When rutile TiO2 with 2 Ga for Ti and 1 O vacancy in 8 formula units (lowest arrangement found, (110) film clamped to the lattice of RuO2, space group P1, the ideal rutile cell's axes a ≤ b) is calculated with r²SCAN+rVV10 (remark: not checked against measurements; for one orientation of the dopants; undoped rutile TiO2 comes out much too soft; includes local shifts around the defects), the mean polar displacement of Ti along a is 0.097 Å, the mean polar displacement of Ti along b is 0.064 Å and the mean polar displacement of Ti along c is 0.079 Å.
We ran r²SCAN+rVV10//rev-vdW-DF2 on the loss of one H atom from adsorbed AlH2Br to the Al/Sc-terminated Al3Sc(111) surface, leaving AlHBr* and H* (remark: this method puts whole depositions too far uphill) and found that its reaction energy (each species adsorbed separately) is -0.52 eV.